Computed values

bilayer of GaSe-type Ga2SeTe (Se-Ga-Ga-Te from the bottom) in AbbA BccB stacking, sites lettered from the bottom, anions in capitals | optB86b-vdW (remark: not checked against measurements) | electrostatic potential step (vacuum above minus below) 623.9 mV | interlayer shear mode of rigid layers 13.7 cm-1 | interlayer breathing mode of rigid layers 23.2 cm-1
diffusion of the substitutional In–Ni-vacancy pair along the Σ3 (112)[1-10] STGB of CsCl-type NiAl | RPBE (remark: not checked against measurements; a path might leave an antisite behind; a lower path may exist) | migration barrier (along [1-10]) 2.28 eV | migration barrier (along [11-1]) 2.98 eV | migration barrier in the easiest direction minus the bulk's -0.07 eV | migration barrier in the easiest direction minus the bulk's, plus the segregation energy -1.15 eV
zircon-type hafnium silicate, La_Hf-Hᵢ pair, charge +1, spin 1/2, about C1 symmetry, nucleus: Si with 4 O at 1.61 to 1.66 Å, 2.83 Å from the atom with the most spin | PBEsol on HSE06 geometries (remark: the defect's images may have set the spin's place) | net spin on the atom (in its Voronoi cell) -0.002 electrons
SiO₂ (amorphous, Si:OH = 6:1, model formula Si₃₆O₇₅H₆), reaction Si-O + HBr → Si-Br + H-O of one molecule with one Si-O bond, at one 1.63 Å bond picked for a low transition state, with the attacked Si bonded to 4 O, and the leaving O to 2 Si at an angle of 136° to the bond | r2SCAN+rVV10 (remark: this method missed its lab check on reaction energies; the glass is a bond-switching model) | reaction energy (from the free gas and the empty glass, negative if favourable) 0.16 eV
an O vacancy near the interface of amorphous HfO2 on amorphous Al2O3, 4.1 Å into the amorphous Al2O3 from interface 1, at a site bonded to 3 Al | HSE06 (remark: one site in one model) | net spin moment (charge state 0) 0.00 μB | shortest distance across the vacancy, Al-Al (charge state 0) 2.72 Å
MgO (magnesium oxide), Auᵢ defect, in the lowest form on its migration path | PBEsol (remark: a rival form or path lies close; not checked against measurements) | lowest principal value of the elastic dipole (positive if it expands the crystal) (charge -1, Fermi level at the valence band top) 33.7 eV | middle principal value of the elastic dipole (positive if it expands the crystal) (charge -1, Fermi level at the valence band top) 47.7 eV | highest principal value of the elastic dipole (positive if it expands the crystal) (charge -1, Fermi level at the valence band top) 52.0 eV
CdTe (cadmium telluride), As_Te-P_Te pair, charge +1, Cs symmetry, local vibrational mode: the 4th highest of 4, mostly of atoms other than the defect's P | r2SCAN | share of the mode's kinetic energy (on an As 2.31 Å from the defect's P) 0.69 | share of the mode's kinetic energy (on a nearby Cd, the higher in share of 2 such) 0.11 | share of the mode's kinetic energy (on a nearby Cd, the lower in share of 2 such) 0.11 | share of the mode's kinetic energy (on the defect's P) 0.02
Ni2Al3 [P-3m1], Ru migration by the vacancy mechanism, on Ni's site, paired with a vacancy of Ni, rich limits set by the pure elements or spontaneous vacancies, ignoring other compounds | RPBE on r2SCAN geometries (remark: the same calculation in r2SCAN missed its lab check; the whole cell distorts, so it may depend on the cell's size; diffusion in real samples may be far faster) | activation energy of diffusion with equilibrium vacancies (Ni-rich) 4.31 eV | activation energy of diffusion with equilibrium vacancies (Al-rich) 2.82 eV
reaction SiH3N(CH3)2* → N(CH3)2* + SiH3* on Si-terminated IrSi(011) (axes b < a < c) precovered with 19.1 Ir per nm², 1.57 nm² cell | RPBE//rev-vdW-DF2 (remark: only an estimate, as no saddle converged; a reactant or product has no intact minimum; the clean surface's value is doubtful; further bonds break past the saddle) | energy of the transition state less that on the clean surface, both relative to the gas -0.10 eV
ZnO (zinc oxide), Pb_Zn defect, net spin 1 μB at charge +1 and 0 μB at charge 0 | HISS + one-dimensional multiphonon theory with HSE06 coupling (remark: other routes probably dominate; depends on where the coupling is taken; such values missed their lab check badly, and real capture can be far faster) | direct multiphonon capture cross-section at 300 K (hole capture at charge 0) 5.4e-21 cm²
Ru at the Σ9 (111)/(-1-15)[1-10] asymmetric tilt grain boundary in fcc Cu, substituting for Cu, 1.0 solute atoms per nm² | PBEsol + Landauer transport (remark: the same calculation in r2SCAN missed its lab check on pure metals' clean boundaries; a lower structure may exist; may not be converged) | specific resistance added to the clean boundary's 0.134 fΩ m² | specific resistance 0.278 fΩ m² | mean electron reflection probability (incident from the (111) grain) 23.2 % | mean electron reflection probability (incident from the (-1-15) grain) 24.4 % | Landauer conductance per area 0.8561 ×10¹⁵ S/m²
GaP (gallium phosphide), Pd_Ga defect, in its lowest form at each charge | r2SCAN (remark: the spin is unsure; not checked against measurements) | isotropic principal value of the elastic dipole (positive if it expands the crystal) (charge 0) -0.3 eV
gaseous GeCl2(NCMe), name: (acetonitrile)dichlorogermanium | binary-encounter-Bethe (BEB) theory on G0W0 levels//ωB97X-D3(BJ) (remark: not checked against measurements) | electron-impact ionization rate coefficient (Maxwellian electrons, kT = 2 eV) 5.7e-16 m³/s | electron-impact ionization rate coefficient (Maxwellian electrons, kT = 3 eV) 4.5e-15 m³/s | electron-impact ionization rate coefficient (Maxwellian electrons, kT = 5 eV) 2.7e-14 m³/s | electron-impact ionization rate coefficient (Maxwellian electrons, kT = 10 eV) 1.3e-13 m³/s
sphalerite (zinc sulfide), Cᵢ defect | r2SCAN | distance from the C atom to its nearest neighbour, S (charge +1) 1.60 Å | distance from the C atom to its nearest neighbour, S (charge -1) 1.72 Å | distance from the C atom to its nearest neighbour, S (charge -2) 1.77 Å
hydroxylated m-HfO₂(-111) (2.3 terminal OH nm⁻², 2.3 bridging OH nm⁻²), reaction O-H* + InMe3 → O-InMe2* + CH4 (first ligand exchange), 1.31 nm² cell | r2SCAN+rVV10 (remark: not checked against measurements) | adsorption energy before reaction (negative if bound) -1.43 eV | reaction energy (from the separated reactants to the separated products) -1.84 eV | reaction energy (from the separated reactants to the separated products, at the best site found) -2.25 eV | reaction energy (from the separated reactants to the adsorbed products, before desorption) -2.14 eV | desorption energy of the gaseous product 0.30 eV
amorphous 1:1:4 indium-gallium-zinc oxide, O atom (bonded to 3 Zn; 3.92 Å from the defect) at interstitial H (charge -1; as a hydroxyl; nearest metals Zn at 2.4 Å, Ga at 2.6 Å, Zn at 2.6 Å, Ga at 2.7 Å and Zn at 2.8 Å) | LAK on r2SCAN geometries (remark: such values missed their lab check; a learned potential made the glass; the structure isn't a minimum in HSE06; it may ionize in a larger cell; metals trap two of the electrons, and in HSE06 such forms are almost never as stable as charge +1; includes a lasting rearrangement of the glass) | quadrupole coupling C_Q of ¹⁷O 4.43 MHz
β-Si₃N₄(0001) (6.0 OH/nm², 6.0 NH/nm²), surface N atom (bonded to 2 H and 2 Si; donating 2 H bonds to O; 1.3 Å below the adsorbate-free surface's top heavy atom) beside intact adsorbed AlCl3, coverage 0.67 per nm² | r2SCAN ΔSCF on r2SCAN+rVV10 geometries (remark: its lab check passed, but had no case like this; the surface is metastable, as it has a lower form; a bond of the surface opens) | core-level N 1s binding energy (from the vacuum level of the adsorbate-free surface, calibrated to one measured line) 405.60 eV | core-level N 1s binding-energy shift (relative to the substrate's own line) 2.78 eV | initial-state part of the N 1s shift (relative to the substrate's own line) 2.10 eV | final-state (screening) part of the N 1s shift (relative to the substrate's own line) 0.68 eV
the reaction SiFI3* → SiFI2* + I* on Si-terminated HfSi(210) (axes b < c < a) | harmonic transition-state theory on optB88-vdW//rev-vdW-DF2 (remark: the same calculation in rev-vdW-DF2 missed its lab check on barriers; it probably has a faster way to split; no saddle, as the path falls straight to the products) | log10 of the backward rate constant in s⁻¹ (300 °C, per site at unit coverages) 5.1 | log10 of the reaction probability per collision from the gas (300 °C) 0.0
Ge–O bond-breaking reaction in acid hydrolysis of SiGe oxide with H₃O⁺(aq), modeled by the Ge(OH)₃-OSiH₃ cluster, 1 further explicit water, etchant at 1 mol/L, associative path | ωB97M-V/SMD//B3LYP-D4 (remark: this method missed its lab check; with so few waters the barrier may be far off) | gas-phase electronic part of the Gibbs energy barrier at 25 °C -92.0 kJ/mol | continuum solvation part of the Gibbs energy barrier at 25 °C 78.0 kJ/mol | zero-point part of the Gibbs energy barrier at 25 °C 21.0 kJ/mol | thermal enthalpy part of the Gibbs energy barrier at 25 °C -2.6 kJ/mol | entropic (-TΔS) part of the Gibbs energy barrier at 25 °C 53.5 kJ/mol
(101) surface of α-cristobalite SiO₂ with a single-silanol density of 4.9 nm⁻², surface O atom (bonded to Si, and to Si of the adsorbate; 0.1 Å above the adsorbate-free surface's top heavy atom) beside the adsorbed product of the step O-SiH2(NHtBu)* + OH → O-SiH(NHtBu)(OH)* + H (earlier: SiH2(NHtBu)2 binds at O-H and loses NHtBu as tBuNH2), coverage 0.61 per nm² | r2SCAN on r2SCAN+rVV10 geometries (remark: the product may have lower forms) | Bader charge of O (ground state) -1.62 e | Bader charge of O (with the core hole, counting its charge) -0.90 e
pristine TiN(100), Si atom (in SiH3; bonded to 3 H, and to N of the surface) of reacted SiH3Cl (split into SiH3 (on N and Ti) and Cl (on Ti)), coverage 0.86 per nm² | PBEsol ΔSCF on r2SCAN+rVV10 geometries (remark: its lab check passed, but had no case like this; other products may be lower) | core-level Si 2p3/2 binding energy (from the Fermi level, calibrated to one measured line) 101.50 eV
dissociation of adsorbed CH₃CH₂I into adsorbed CH₂CH₂I and H on I-precovered Mo(110) (5.3 I atoms per nm²), 1.12 nm² cell | r2SCAN+rVV10//rev-vdW-DF2 (remark: the same calculation in rev-vdW-DF2 missed its lab check on clean surfaces' barriers; the barrier may be too high, as the path starts above the reactants' lowest state; the saddle is mainly another motion than the bond's breaking; further bonds break past the saddle) | activation barrier from the adsorbed reactant 0.69 eV
additional rhodium atom in the amorphous Si₂N₂O matrix, charge 0, mean over cells' lowest sites | r2SCAN+rVV10 on r2SCAN geometries (remark: not checked against measurements; a learned potential made the glass; the guest binds to a flaw of the glass in some cells) | solution energy (against bulk Rh) 1.85 eV | solution energy (against a free Rh atom) -3.94 eV
polar orthorhombic Hf₀.₅Zr₀.₅O₂ (space group 29) with cation-site Be at 3.12% and compensating O vacancies on 1.56% of the O sublattice, (111) film at 0% biaxial strain, one quasi-random Zr16Hf15BeO63 cell, uniform polarization reversal with oxygen crossing the cation planes, through Pbcm | PBEsol (remark: not checked against measurements) | switching barrier 147.0 meV per formula unit | energy of the reversed state relative to the start, with the dopants left in place 0.8 meV per formula unit | spontaneous polarization (half the charge switched along c) 71.0 μC/cm²
non-polar orthorhombic (Pbcn) HfO2 with Sn on 6.25% of the cation sites, clamped to the polar phase's (001) plane at 0% biaxial strain, in its own lowest orientation, one quasi-random Hf30Sn2O64 cell | HSE06 on r2SCAN+rVV10 geometries (remark: not checked against measurements) | calculated band gap (counting any defect levels) 5.92 eV
zinc-blende GeSi [F-43m], W on Si's site, ordered model, charge -1, 1 unpaired electron | r2SCAN (remark: the force constants are rough; sensitive to a small gap between the defect's levels) | on-site force constant of W (softest direction) 17.5 eV/Å² | on-site force constant of W (intermediate direction) 18.5 eV/Å² | on-site force constant of W (stiffest direction) 18.5 eV/Å²
amorphous 3:2:1 indium-gallium-zinc oxide, O atom (bonded to 3 In and 1 Zn; to 2 In and 1 Zn without the defect; 2.62 Å from the defect) at an O vacancy with one H 2.9 Å away (charge -1; as H on metal; the missing O was bonded to 1 In, 1 Ga and 2 Zn; the metals nearest to the vacant site are Ga at 1.7 Å, In at 1.9 Å, Zn at 2.2 Å, Zn at 2.3 Å and In at 3.6 Å) | r2SCAN (remark: not checked against measurements; a learned potential made the glass; it may ionize in a larger cell; metals trap two of the electrons, and in HSE06 such forms are almost never as stable as charge +1; without the cell's charged background, about 0.2 eV higher per unit of positive charge; with the core hole its sign may differ) | initial-state O 1s binding-energy shift (relative to its element's mean in the defect-free film) -0.39 eV | initial-state O 1s binding-energy shift (relative to the same atom without the defect) -0.31 eV
interstitial H in a non-crystalline In-Ga-Zn mixed oxide (In:Ga:Zn = 5:1:3 by moles of metal), 168-atom sample no. 4 | HISS (remark: a learned potential made the glass; the activation energy is too high, to judge by measurements) | long-range migration barrier from the deepest site (charge +1) 1.25 eV
HfZrO₄ (HZO) [#7], Al_Zr-Ta_Hf pair, polar orthorhombic phase, Hf and Zr in alternate (001) planes, charge -1, spin 1/2, about C1 symmetry, nucleus: Zr with 7 O at 2.05 to 2.31 Å, 3.43 Å from the atom with the most spin | PBEsol on HSE06 geometries (remark: not checked against measurements) | quadrupole coupling eQVzz/h of ⁹¹Zr 19.1 MHz
CdI2-type hafnium disulfide, Te_S defect | HSE06 (remark: a further charge may be stable) | highest stable charge 4 e | lowest stable charge 0.00 e
zinc-blende boron phosphide [#216], La_B defect, charge +1, 1 unpaired electron, La relaxed off the site, no free-carrier scattering, 1e20 defects/cm³ | PBEsol (partly with r2SCAN force constants) + T-matrix and Boltzmann transport (remark: the same calculation in r2SCAN missed its lab check on dopants that give free carriers; leaves out scattering by the defect's spin or reorientation; rough, as its electronic state depends on the k-points; sensitive to a small gap between the defect's levels) | lattice thermal conductivity at 300 K (free paths limited by boundaries to 20 nm) 23.1 W/(m K) | lattice thermal conductivity at 300 K (free paths limited by boundaries to 100 nm) 44.5 W/(m K) | lattice thermal conductivity at 300 K (free paths limited by boundaries to 1000 nm) 62.3 W/(m K)
the reaction CH3N(CH2)CH3* → CH3N(CH)CH3* + H* on Al/Ru-terminated RuAl(110) | harmonic transition-state theory on RPBE//rev-vdW-DF2 | log10 of the forward rate constant in s⁻¹ (200 °C) 11.3 | log10 of the forward rate constant in s⁻¹ (300 °C) 11.6 | log10 of the forward rate constant in s⁻¹ (400 °C) 11.8 | log10 of the backward rate constant in s⁻¹ (300 °C, per site at unit coverages) 7.8